GeS₂ (space group P4₂/nmc, no. 137); HSE06+D3; theoretical Eg 2.4 eV [experiment: GeS2 (amorphous): optical gap = 3.07 eV]